Task: estimate the DFT-r2SCAN result for lithium dihydrogen phosphite (space group Pna2_1).
Answer: distance between the nearest hydrogen and oxygen atoms 1.02 angstrom, distance between the nearest hydrogen and phosphorus atoms 1.40 angstrom, distance between the nearest phosphorus and oxygen atoms 1.50 angstrom and distance between the nearest lithium and oxygen atoms 1.92 angstrom

Task: estimate the r²SCAN+rVV10 result for SiAsS (space group P-1).
Answer: distance between the nearest silicon and sulfur atoms 2.16 angstrom and distance between the nearest silicon and arsenic atoms 2.39 angstrom